crystal  case  theory  remark  local cation–anion polar displacement normal to the interface at cation plane 7 [Å]  local cation–anion polar displacement normal to the interface at cation plane 8 [Å]
(0001)-oriented wurtzite Ga₀.₆₇Sc₀.₃₃N between shorted (111)-oriented iridium electrodes  t = 8 cation layers, ordered zigzag chains of minority cations, fcc Ir strained to film, monodomain, abrupt interfaces, layers numbered along +P  r²SCAN+rVV10  not checked against measurements  0.59  0.65